First-principles data

r2SCAN run on reidite (zirconium orthosilicate) (I41/a) finished: net magnetization = 0.0 μB/atom
r2SCAN run on La2Th2Ir6O19 (C2) (remark: the magnetic order is undecided) finished: net magnetization = 0.2 μB/atom
r2SCAN run on Y4ScN5 (I4/m) finished: net magnetization = 0.0 μB/atom
r2SCAN run on Ca4AlZr4Ge7O28 (P1) (remark: the magnetic order is undecided) finished: net magnetization = 0.0 μB/atom